First-principles data

optB86b-vdW gives TmO(OH) (Pmn21) a volume of 11.0 Å3/atom.